Computed values

crystal	space group	system	functional	remark	result
single Nb atom on freestanding monolayer 1H-WSe2 with a V_W defect	-	-	rev-vdW-DF2 on r2SCAN+rVV10 geometries	not checked against measurements; a trap on the path costs more to leave; from below, a trap on the path costs more to leave; leaving the opening costs more; this method shows no barrier at that structure	energy barrier for penetration through the sheet from above, measured from the landing site -0.02 eV; through-layer migration barrier for an atom landing on the lower face, relative to its landing site -0.02 eV
clean CoSi2(111) surface with Si-Co-Si trilayer termination	-	reaction HfCl4 → HfCl3* + Cl*, supercell area of 1.10 nm²	r2SCAN+rVV10	this method missed its lab check on barriers; a higher saddle may lie on the way; an unconfirmed saddle	ETS − EIS, with the adsorbed state as initial state (IS) 0.06 eV; transition-state energy referenced to the reactants at infinite separation -1.09 eV
amorphous InGaZnO4 of low density (5.24 g/cm³)	-	O atom (bonded to 2 In, 1 Ga and 1 Zn at 1.90 to 2.12 Å), defect-free, quenched sample 1	r²SCAN	such values missed their lab check; a learned potential made the glass	¹⁷O NMR quadrupolar coupling parameter C_Q -2.89 MHz; EFG asymmetry parameter η 0.64
methylated amorphous SiO2 as a model for SiOCH, with 2.8 Si–CH3 nm⁻² and 1.4 OH nm⁻²	-	reaction O-H* + Ru(tmm)(CO)3 → O-Ru(CO)3(tmm·H)* (Ru(tmm)(CO)3 = tricarbonyl(trimethylenemethane)ruthenium) at a full inhibitor layer of octylphosphonic acid (bound by OctPO3H2 + OH* → PC8H18O3* + H2O; 0.7 per nm²), supercell area of 1.45 nm²	optB88-vdW//r2SCAN+rVV10	not checked against measurements; one patch of a glass that a learned potential made; the slab may have a lower form	transition-state energy referenced to the reactants at infinite separation 1.66 eV; ETS − EIS, with the adsorbed state as initial state (IS) 2.54 eV; change in transition-state energy due to the inhibitor (inhibited − uninhibited, most favorable site on each) 1.44 eV; ΔE, separated reactants → adsorbed products 0.69 eV
gaseous SiHF2Br⁺	-	doublet, cation of: bromodifluorosilane	ωB97X-D3(BJ)	-	r(Si-H) 1.454 Å; central atom–ligand distance d(Si–F) 1.552 Å; r(Si-Br) 2.421 Å; smallest ∠(Br–Si–F) 97 °; widest Br–Si–F angle 99 °; Br–Si–H valence angle 107 °
a-Al2O3 slab with 7.2 surface OH per nm²	-	reaction O-H* + WF6 → O-WF5* + HF at a full inhibitor layer of bis(dimethylamino)dimethylsilane (bound by SiMe2(NMe2)2 + H* → SiC4H12N* + C2H7N; 1.8 per nm²), less one molecule per cell,, 1.11 nm² supercell, gas pressure 10 Pa	transition-state theory on HSE06-D3(BJ)//r2SCAN+rVV10	not checked against measurements; one patch of a glass that a learned potential made; the slab has a lower form; with estimated vibrations	Arrhenius activation energy of the reaction from the adsorbed state at 400 °C 0.76 eV; log10 of the forward rate constant from the adsorbed state (s⁻¹) at 400 °C 7.6; log10 γ (γ = reaction probability per collision) at 400 °C -2.6
SiMe4 adsorbed on fluorinated monoclinic HfO2(-111), with 18.3 F per nm²	-	molecular adsorption, coverage 0.76 nm⁻²	HSE06-D3//r2SCAN+rVV10	not checked against measurements; the surface is metastable, as it has a lower form; a bond of the surface opens	binding energy to the surface (negative if bound) -0.55 eV
single Mo adatom on Ag-substituted Co(0001) (Ag in 1/4 of the top layer)	-	-	transition-state theory on RPBE	not checked against measurements; functionals disagree on its spin; the added element's arrangement is assumed; the prefactor is assumed, and may be tenfold off	per-path rate constant for adatom exchange with a surface atom at 25 °C 0.00023 s⁻¹; per-path rate constant for adatom exchange with a surface atom at 100 °C 0.47 s⁻¹; per-path rate constant for adatom exchange with a surface atom at 250 °C 2800 s⁻¹; per-path rate constant for adatom exchange with a surface atom at 400 °C 340000 s⁻¹
SiBr3CH3 adspecies on the Si termination of Mo3Si(110)	-	-	rev-vdW-DF2	an adsorbed state has a lower form, perhaps behind a barrier	shortest Br–Mo bond length between adsorbate and surface 2.97 Å; C-H bond length of the adsorbed species 1.10 Å; C-Si bond length of the adsorbed species 1.85 Å; maximum Si-Br bond length within the adsorbate 2.27 Å
bare Cu(111)	-	reaction [C2F3O2]* + Ru(tmm)(CO)3 → [C2F3O2]Ru(tmm)(CO)2* + CO (Ru(tmm)(CO)3 = tricarbonyl(trimethylenemethane)ruthenium) at a full inhibitor layer of CF3COOH (bound by CF3COOH → C2O2F3* + ½ H2; 6.1 per nm²), 1.48 nm² cell, gas at 10 Pa	transition-state theory on rev-vdW-DF2//r2SCAN+rVV10	not checked against measurements; with estimated vibrations	Arrhenius-form activation energy for release of the gaseous product from the surface at 250 °C 0.17 eV; log10 of the first-order rate constant for desorption of the gaseous product in s⁻¹ at 250 °C 12.4
unsupported 8-cation-layer Hf0.5Zr0.5O2 (-101) slab cleaved from the monoclinic P21/c phase	-	1 NH3 adsorbed on each side of the slab per 35 Å² cell, alternating Hf and Zr cation planes	one-shot HSE06 on r2SCAN+rVV10 orbitals and geometries	not checked against measurements	surface formation energy (mean of both faces, relative to the crystal and free NH3 at 0 K) 0.92 J/m^2; E − E_ref (ref.: bulk monoclinic P21/c with isolated NH3 at 0 K) 251.3 meV per cation; integral adsorption energy per NH3, starting from the uncovered film (negative for exothermic uptake) -1.082 eV
β-Si3N4	-	O–C complex (O_i–C_Si), charge -1, spin 1/2, about C1 symmetry, nucleus: N with 2 Si at 1.71 Å, with the most spin	HSE06	this charge is never the stable one	¹⁴N isotropic hyperfine coupling constant 25.1 MHz; dipolar hyperfine coupling T of ¹⁴N (A∥ = A_iso + 2T) 37.2 MHz; quadrupolar coupling constant CQ for nitrogen-14 5.37 MHz; EFG asymmetry parameter η 0.69; local spin population from Voronoi analysis 0.787 electrons; integrated s spin density inside the atomic PAW sphere 0.019 electrons
4H-SiC	P63mc, hexagonal	In on the Si site, 4H polytype, charge 0, spin 1/2, on the hexagonal site of Si, about C1 symmetry, nucleus: C with 3 Si at 1.84 to 1.86 Å and 1 In at 2.13 Å, 3.47 Å from the atom with the most spin	r2SCAN on HSE06 geometries	in a test radical the isotropic part was over 25% off the all-electron value	¹³C Fermi contact term a 21.4 MHz; dipolar ¹³C hyperfine coupling constant T (A∥ = a_iso + 2T) 15.8 MHz
Si36N22C28H54 model of a-SiCN:H at 39 at% H	-	reaction Si-CH3 + CH3OH → Si-OCH3 + CH4 of one molecule with one Si-CH3 bond, attack on Si (linked to 1 H, 3 C) with C leaving (linked to 3 H, 1 Si, at 105°/113°/114° to the breaking bond), for one representative linkage of 1.87 Å	rev-vdW-DF2 on r2SCAN+rVV10 geometries	barely checked against measurements; the glass is a bond-switching model; probably about 0.2 eV too low, to judge by coupled cluster on molecules	reaction barrier measured from the free molecule and the empty glass 1.79 eV; ETS − E(lowest state of the molecule beside the bond) 2.42 eV
bare (10-10) surface of GaN	-	etch step CH3F(g) → CH3 (on 1 N) + F (on 1 Ga) (CH3F breaking its C-F bond), in-plane cell area of 0.99 nm²	transition-state theory on r2SCAN+rVV10	not checked against measurements	common logarithm of the rate in s⁻¹ per empty site for crossing the barrier from the gas at 1 Torr and 250 °C -3.0; common logarithm of the rate in s⁻¹ per empty site for crossing the barrier from the gas at 1 Torr and 600 °C -0.5; log10 of the rate constant in s⁻¹ for reaction from the adsorbed state at 25 °C -7.9; log10 of the rate constant in s⁻¹ for reaction from the adsorbed state at 250 °C 0.9; log10 of the rate constant in s⁻¹ for reaction from the adsorbed state at 600 °C 5.6
hydroxylated monoclinic ZrO2(-111), with 4.5 bridging OH per nm²	-	surface Zr atom (bonded to 6 O, and to N of the adsorbate; 1.5 Å below the adsorbate-free surface's top heavy atom; one of 2 alike) beside the adsorbed product of the step O-H* + Hf(NMe2)4 → O-Hf(NMe2)3* + HNMe2, coverage 0.75 per nm²	r2SCAN ΔSCF on r2SCAN+rVV10 geometries	its lab check passed, but had no case like this; the product may have lower forms; less sure for a transition metal in a compound	Zr 3d5/2 CLS relative to the substrate component -0.07 eV; Zr 3d5/2 XPS shift due to initial-state effects, measured from the substrate's own peak -0.07 eV; final-state contribution to the Zr 3d5/2 core-level shift relative to the substrate peak 0.00 eV
gaseous AsH(NHtBu)	-	name: (tert-butylamido)hydridoarsenic	ωB97M-V//ωB97X-D3(BJ)	not checked against measurements	EA (adiabatic) 0.88 eV
a-SiO2/a-InGaZnO4 interface with a nearby oxygen vacancy	-	1.3 Å into the a-InGaZnO4 from interface 1	r²SCAN	one site in one model; a metastable level in HSE06; the glass itself may hold the carrier; the same calculation in HSE06 missed its lab check	E(+1/0) − EV, with EV of amorphous InGaZnO4 1.20 eV
ζ-Zn13Co	-	r2SCAN-relaxed structure, c < b < a	HSE06 + Boltzmann transport with a constant mean free path	the same calculation in r2SCAN missed its lab check	ordinary ⟨RH⟩ (295 K, B → 0, orientation average) 2.46 ×10⁻¹⁰ m³/C
dissociative electron ionisation of an isolated CHBrI2 molecule giving neutral CBrI2, H⁺ and 2 outgoing electrons	-	-	B2GP-PLYP-D3(BJ)//ωB97X-D3(BJ)	this method's mean absolute error is over its lab check's limit	reaction threshold energy from thermochemistry at 0 K 17.40 eV
uncovered W(110) vs. NH2/NH-terminated amorphous Si3N4 (4.3 and 4.3 per nm² respectively)	-	initial uptake of bis(tert-butylimido)bis(dimethylamido)molybdenum after the inhibitor acetic acid (100 Pa; a full layer wherever it stays), 10 Pa precursor partial pressure	transition-state theory on r2SCAN+rVV10 (no better than guessing on published processes)	this method missed its lab check on sticking probabilities; first steps on ideal surfaces, not a film's selectivity; one patch of a glass that a learned potential made; the slab has a lower form; this approach missed its lab check on selectivity; uptake on Si3N4 is rough; uptake on W(110) is rough	log10 uptake rate on W(110) minus log10 uptake rate on Si3N4 at 150 °C -64.5; log10 uptake rate on W(110) minus log10 uptake rate on Si3N4 at 250 °C -52.4; log10 uptake rate on W(110) minus log10 uptake rate on Si3N4 at 350 °C -44.2
clean W(110) vs. amorphous SiO2 with 4.1 OH/nm²	-	initial uptake of bis(diethylamino)silane after the inhibitor aniline (100 Pa; a layer with a one-molecule gap in each cell wherever it stays), 10 Pa precursor partial pressure	transition-state theory on rev-vdW-DF2//r2SCAN+rVV10 (no better than guessing on published processes)	this method missed its lab check on sticking probabilities; first steps on ideal surfaces, not a film's selectivity; one patch of a glass that a learned potential made; the reference surface relaxed to a lower form; the slab has a lower form; this approach missed its lab check on selectivity; uptake on W(110) may be too high	log10 uptake rate on W(110) minus log10 uptake rate on SiO2 at 150 °C 0.4; log10 uptake rate on W(110) minus log10 uptake rate on SiO2 at 250 °C 1.7; log10 uptake rate on W(110) minus log10 uptake rate on SiO2 at 350 °C 2.7
a-In–Ga–Zn–O with cation ratio In:Ga:Zn = 1:2:1	-	Ga atom (neighbours O at 1.83, 1.85, 1.87 and 1.87 Å; nearest metal Zn at 2.87 Å; 2.39 Å from the defect) at interstitial H (charge +1; as a hydroxyl; nearest metals Ga at 2.4 Å, Zn at 2.7 Å, In at 2.7 Å, Ga at 2.8 Å and In at 3.0 Å)	LAK ΔSCF on r2SCAN geometries	not checked against measurements; a learned potential made the glass; without the cell's charged background, about 0.2 eV higher per unit of positive charge	Ga 2p core-level binding energy shift relative to the Ga average in the defect-free film 0.86 eV
Cl_Cu substitution at the (101)[010] STGB in θ-CuAl2	-	number of solute atoms per unit GB area = 4.34 nm⁻²	LAK + Landauer transport	the same calculation in r2SCAN missed its lab check on pure metals' clean boundaries; a lower structure of the clean boundary exists; the solute changed the boundary's structure	excess specific resistance relative to the clean boundary 0.307 fΩ m²; area-specific resistance 0.984 fΩ m²; average reflection probability R 48.5 %; G/A (Landauer) 0.4929 ×10¹⁵ S/m²